Computed values

| compound | symmetry | theory | remark | energy of formation [eV/atom] | measured |
|---|---|---|---|---|---|
| jadeite (NaAlSi₂O₆) | - | SevenNet-0 (machine-learned potential) | - | -2.78 | formation enthalpy = -3029.9 kJ/mol (jadeite, 298 K, calorimetry) |
| orthorhombic Cd3 S1 Se2 | Cmc2₁ | PW91 | doubtful: it includes the strain energy of another functional's geometry | -0.63 | - |
| cubic V1 Zr3 | Fm3̄m | GGA-PBE | - | 0.17 | - |
| monoclinic Ag1 Au1 Cu2 La4 Se8 | P2 | r2SCAN+D4 | doubtful: it includes the strain energy of another functional's geometry | -1.51 | - |
| monoclinic Hf1 S1 Se3 Ta1 | Cm | r2SCAN+D3(BJ) | doubtful: it includes the strain energy of another functional's geometry | -1.28 | - |
| orthorhombic Nb1 Sb2 Ta1 | Imm2 | GGA-PBEsol | - | -0.11 | - |
| monoclinic In4 S1 Se2 Te1 | Cm | PBE+D3(BJ) | - | -0.45 | - |
| tetragonal Ag1 Pr1 Sc1 Zn1 | P4mm | GGA-PBEsol | - | -0.25 | - |
| Zn5S4Te | I-4m2 | PET-OMat-S (machine-learned potential) | - | -0.71 | - |
| tetragonal K2 Nb1 O6 Ta1 | P4/mmm | LDA | doubtful: it includes the strain energy of another functional's geometry | -2.98 | - |
| Ta3NbC4 | Pm-3m | r²SCAN | - | -0.72 | - |
| orthorhombic Ag1 Ba2 Si3 | Fddd | PET-OMat-S (machine-learned potential) | - | -0.43 | - |
| monoclinic As2 Cs1 Te7 V1 | C2 | GGA-PBE | - | -0.17 | - |
| orthorhombic ZrGeO₄ (zirconium germanate) | Cmmm | r²SCAN | - | -2.66 | - |
| monoclinic Ge1 Si6 Sn5 | Cm | GGA-PBE | - | 0.12 | - |
| monoclinic Ag2 F3 N3 Nb2 | C2 | r²SCAN | - | -1.42 | - |
| Pd5PtGe3 | Amm2 | LDA | - | -0.54 | - |
| trigonal Al1 As4 In2 Sc1 | P3m1 | GGA-PBEsol | - | -0.37 | - |
| tetragonal Al1 Co1 In1 Ni1 | I4/mmm | r²SCAN | doubtful: it includes the strain energy of another functional's geometry | -0.21 | - |
| rhombohedral As4 Cd1 Ga4 Se1 | R3m | MACE-MPA-0 (machine-learned potential) | - | -0.38 | - |
| Al4PBi2Sb | I-42m | LAK | doubtful: it includes the strain energy of another functional's geometry | -0.13 | - |
| orthorhombic Hf1 Nb1 O12 Pb4 Ti2 | Amm2 | GGA-PBE | doubtful: it includes the strain energy of another functional's geometry | -2.34 | - |
| tetragonal Ge1 Si1 W1 | I4mm | GGA-PBE | - | -0.10 | - |
| Co2NiSi6 | Immm | GGA-PBE | - | -0.46 | - |
| trigonal Al8 In1 Pb3 | P3̄m1 | LDA | - | 0.21 | - |
| RuCuAl2 | Cmme | GGA-PBEsol | - | -0.48 | - |
| hexagonal Nb1 S2 Se2 W1 | P6̄m2 | PBE+D3(BJ) | - | -0.88 | - |
| CoPtSi2 | Pmc21 | MACE-MPA-0 (machine-learned potential) | - | -0.63 | - |
| trigonal S1 Se1 W1 | P3̄m1 | GGA-PBE | doubtful: it includes the strain energy of another functional's geometry | -0.66 | - |
| monoclinic As2 Ga1 In3 N2 | Pm | GGA-PBEsol | - | 0.00 | - |
| SrLa2S2Se2 | Cc | PBE+D3(BJ) | - | -2.33 | - |
| Bi2Te3 | R-3m | LDA | - | -0.20 | formation enthalpy = -77.4 kJ/mol (298 K) |